First-principles data

Task: estimate the LAK on r2SCAN geometries result for an O atom (bonded to 2 In and 2 Zn; 2.90 Å from the defect) at interstitial H (charge -1; as a hydroxyl; nearest metals Zn at 2.3 Å, Zn at 2.5 Å, In at 2.6 Å, In at 2.6 Å and In at 2.9 Å) in amorphous multicomponent oxide with In, Ga and Zn cations in a mole ratio of 3:1:2 (remark: such values missed their lab check; a learned potential made the glass; it may ionize in a larger cell; metals trap two of the electrons, and in HSE06 such forms are almost never as stable as charge +1).
Answer: C_Q(¹⁷O) -2.02 MHz

Q: What does rev-vdW-DF2 give for an ordered monolayer of the carboxylic acid C7H6O2 (R-COOH → RCOO* + ½ H2, R = phenyl) on bare Co(0001) (3.81 molecules per nm², 2 per cell) (remark: this kind of calculation missed its lab check; such changes were mostly too negative)?
A: The coating-induced work function change is -1.60 eV.

Q: What does ωB97M-V//ωB97X-D3(BJ) give for the gas-phase dissociation Nb(NtBu)Cl2⁻ → NbCl2 + NtBu⁻ (remark: not checked against measurements; a ground state's spin is unsure)?
A: The dissociation energy D_0 is 6.68 eV.

Task: estimate the HSE06 on r2SCAN+rVV10 cells result for Y2Si2O7 in the amorphous state (remark: a learned potential made the glass).
Answer: calculated E_gap with localized tail states counted 6.02 eV

Task: estimate the RPBE//rev-vdW-DF2 result for *SiF4 → *SiF3 + *F on NiSi2(111) (Si-terminated) (remark: not checked against measurements).
Answer: reaction energy for separately adsorbed reactants and products -0.44 eV

Q: What does rev-vdW-DF2 give for CH3I(ads) → CH3(ads) + I(ads) on the Mo(321) surface (remark: this method missed its lab check)?
A: The activation energy from the adsorbed reactant is 0.09 eV and the transition-state energy referenced to the vapor-phase reactant is -1.21 eV.

Task: estimate the RPBE//rev-vdW-DF2 result for the reaction Ru(C2H5)Cp(CO)2* → Ru(cyclo[CCHCHCHCH])(C2H5)(CO)2* + H* on Ru(0001) precovered with 3.1 C2H5 per nm² (1.59 nm² cell).
Answer: transition-state energy referenced to the vapor-phase reactant 1.13 eV and ΔΔE_TS (covered − clean, each vs. gas phase) 0.98 eV

Task: estimate the PBEsol ΔSCF on r2SCAN+rVV10 geometries result for a C atom (in C6H15O3Si; bonded to 2 H, O and C; C-O 1.43 Å, C-C 1.51 Å) of reacted Si(OEt)4 (split into C6H15O3Si (on W) and C2H5O (on W)) on clean W(110) surface (coverage 0.88 per nm²) (remark: its lab check passed, but had no case like this; other products may be lower; the hole is probably overscreened in this small cell).
Answer: EB(C 1s) (EF = 0, calibrated to one experimental line) 286.46 eV

Task: estimate the PBE0-D3(BJ)//ωB97X-D3(BJ) result for the gas-phase abstraction Pt(MeCp)(CH3)3 + NH2 → Pt(cyclo[C(CH2)CHCHCHCH])(CH3)3 + NH3 (remark: the same calculation in ωB97M-V missed its lab check on activation energies).
Answer: enthalpy of the doublet transition state relative to the separated reactants at 298 K 9.3 kJ mol⁻¹

Task: estimate the LAK on r2SCAN geometries result for the metal atom (of those within 4 Å) whose 1s level changes most at interstitial H (charge +1) in amorphous multicomponent oxide with In, Ga and Zn cations in a mole ratio of 5:1:3 (remark: such values missed their lab check, which had only other elements; a learned potential made the glass; some sites include a lasting rearrangement of the glass).
Answer: mean abs(C_Q) of ¹¹⁵In over 8 sites where the atom is In 216 MHz, minimum magnitude of the ¹¹⁵In quadrupolar coupling constant C_Q over 8 In sites 78 MHz, ¹¹⁵In nuclear quadrupole coupling constant C_Q (absolute value, maximum over 8 indium sites) 355 MHz, 1σ spread in the magnitude of C_Q(¹¹⁵In) across 8 In sites 100 MHz, mean absolute nuclear quadrupole coupling constant C_Q of indium-115 across the 5 sites with 5 bonded oxygen neighbours 278 MHz and mean absolute nuclear quadrupole coupling constant C_Q of indium-115 across the 3 sites with 6 bonded oxygen neighbours 112 MHz

Q: What does r2SCAN give for F incorporated on the C sublattice in 4H-silicon carbide (on the quasi-cubic site of C, net spin 0 μB at charge +3 and 1 μB at charge +2, in a metastable form at charge +3) (remark: one charge is never the lowest (negative U))?
A: The ΔQ in the one-dimensional configuration coordinate diagram (+3/+2) is 2.56 amu^½ Å and the maximum atomic displacement between charge states +3 and +2 is 0.48 Å.

Task: estimate the HSE06 result for substitutional S in silicon (Si) (charge +1, spin 1/2, about C3v symmetry, nucleus: Si with 4 Si at 2.35 to 2.37 Å, 3.76 Å from the atom with the most spin, mean of 6 alike).
Answer: N↑ − N↓ in the atom's Voronoi cell 0.009 electrons, s-orbital spin population in the atom's PAW sphere 0.001 electrons and p-projected spin magnetization within the atom's PAW sphere 0.001 electrons

Q: What does r2SCAN give for an O atom (bonded to 1 In, 1 Ga and 1 Zn; 2.63 Å from the defect) at interstitial H (charge -1; as H on metal; nearest metals Zn at 1.7 Å, Ga at 1.7 Å, Zn at 2.9 Å, Zn at 3.0 Å and In at 3.3 Å) in amorphous multicomponent oxide with In, Ga and Zn cations in a mole ratio of 1:1:2 (remark: such values missed their lab check; a learned potential made the glass; usually not the lowest form at this charge; includes a lasting rearrangement of the glass)?
A: The C_Q(¹⁷O) is 4.63 MHz and the quadrupole asymmetry parameter η is 0.61.

Task: estimate the rev-vdW-DF2 result for pseudomorphic Os on bare MgO(100) (remark: the same calculation in r2SCAN+rVV10 missed its lab check on wetting).
Answer: energy change per atom on transferring metal from its unstrained bulk to monolayer 1 (negative when it wets) 4.26 eV, layer-resolved formation energy per atom, ML 2, relative to unstrained bulk metal -0.99 eV, layer-resolved formation energy per atom, ML 3, relative to unstrained bulk metal 1.17 eV, change in surface energy on adding the first monolayer, relative to the bulk metal 7.75 J/m^2 and mean adatom binding energy in the first ML, gas-phase atom reference (positive = bound) 4.46 eV

Task: estimate the HSE06 result for a Ni interstitial in A-type lanthanum oxide (remark: a lower state may be missing; less sure for a partly filled d or f shell; r2SCAN misplaces the host's 4f levels; the host's gap may be too narrow; this method missed its lab check).
Answer: (+3/+2) triple donor level above the valence band 0.48 eV, (+3/+2) triple donor level below the conduction band 4.79 eV, (+2/+1) double donor level above the valence band 2.57 eV, (+2/+1) double donor level below the conduction band 2.71 eV, (+1/0) donor level above the valence band 3.18 eV and (+1/0) donor level below the conduction band 2.09 eV

Task: estimate the rev-vdW-DF2 result for the reaction SiHI* → SiH* + I* on Ni-terminated δ-Ni2Si(100) (axes b < a < c) (remark: this method missed its lab check).
Answer: activation energy from the adsorbed reactant 0.36 eV

Task: estimate the r2SCAN+rVV10 result for a surface Hf atom (bonded to 7 O, and to Cl of the adsorbate; 1.8 Å below the adsorbate-free surface's top heavy atom) beside intact adsorbed ZrCl4 on hydroxylated monoclinic HfO2(-111) surface (2.3 terminal OH/nm², 2.3 bridging OH/nm²) (coverage 0.76 per nm²) (remark: at best metastable, as a reacted form is lower; a bond of the surface opens).
Answer: smallest bonded Hf–O distance 2.03 Å, d_max(Hf–O) 2.44 Å and Hf–Cl(ads) bond length 3.12 Å

Task: estimate the HISS + transition-state theory with r2SCAN prefactors result for hydrogen interstitial defect in a-Ga-Zn-O, Ga/Zn = 1/5 (150-atom sample no. 5) (remark: a learned potential made the glass; the activation energy is too high, to judge by measurements).
Answer: log10 defect diffusivity (cm²/s), 100 °C, EF at conduction band minimum, trapping at q = -1 -18.8, log10 defect diffusivity (cm²/s), 200 °C, EF at conduction band minimum, trapping at q = -1 -14.8, log10 defect diffusivity (cm²/s), 300 °C, EF at conduction band minimum, trapping at q = -1 -12.3 and log10 defect diffusivity (cm²/s), 400 °C, EF at conduction band minimum, trapping at q = -1 -10.5

Q: What does RPBE + defect scattering theory give for CuAl [C2/m] (cell with β = 125°) (remark: not checked against measurements)?
A: The specific residual resistivity of excess Cu accommodated as Cu_Al antisites on 2d sites (dilute limit) is 2.62 μΩ cm.

Q: What does r2SCAN+rVV10 with PBEsol's Born charges and ε∞ give for the rutile phase of TiO2 ((110) film at -2% biaxial strain, space group Imma, the ideal rutile cell's axes a ≤ b, single domain at 0 K and fixed strain) (remark: this method missed its lab check; undoped rutile TiO2 comes out much too soft)?
A: The mean zero-frequency dielectric permittivity ε(0) is 106, the static dielectric constant εs normal to the film plane is 122, the static κ along the a axis is 91.0, the static permittivity εb is 91.0 and the static εr along c is 137.

Q: What does RPBE on r2SCAN+rVV10 geometries give for one Ga atom on free-standing monolayer h-BN with a six-atom hole (one ring) whose 6 rim atoms each carry one H (remark: the same calculation in r2SCAN+rVV10 missed its lab check)?
A: The binding energy at the most stable site, relative to the free atom (positive = bound) is 0.17 eV, the energy of the transition state for crossing the sheet, with the free atom as zero is 0.81 eV, the energy at the most stable site relative to an adatom on the pristine sheet is -0.24 eV and the energy at the top of the pass-through path measured from the adatom state on the pristine monolayer is 0.74 eV.

Q: What does r2SCAN give for a Zn atom (bonded to 4 O at 1.89 to 2.14 Å) in a-InGaZnO4 (cooling rate 270 K/ps) (defect-free, quenched sample 2) (remark: such values missed their lab check; a learned potential made the glass)?
A: The ⁶⁷Zn quadrupole coupling C_Q (eQV_zz/h) is 25.8 MHz and the quadrupole asymmetry parameter η is 0.44.

Task: estimate the HSE06 result for a Fe interstitial in corundum (alumina) (charge -1, spin 1/2, about C1 symmetry, nucleus: O with 3 Al at 1.73 to 1.87 Å, 2.77 Å from the atom with the most spin) (remark: this charge is never the stable one).
Answer: ¹⁷O principal hyperfine coupling constant (smallest in magnitude) 55.1 MHz, ¹⁷O principal hyperfine coupling constant (middle by magnitude) 56.3 MHz, ¹⁷O A-tensor eigenvalue of largest magnitude 67.1 MHz and A_iso^core(¹⁷O) -2.81 MHz

Q: What does ωB97X-D3(BJ) give for the transition state of the gas-phase reaction Hf(CH3)2Cp2 + Si(OH)(OSiH3)3 → Hf(OSi(OSiH3)3)(CH3)2Cp + CpH (singlet path; second reactant: a molecular model of a lone silanol; surface modeled: silica)?
A: The bond-breaking Hf···C distance is 2.63 Å, the Mayer bond order for the Hf-C bond being cleaved is 0.66, the bond-breaking H···O distance is 1.24 Å, the Mayer bond order for the H-O bond being cleaved is 0.33, the forming Hf–O bond length is 2.14 Å and the MBO(Hf···O) for the bond being formed is 0.50.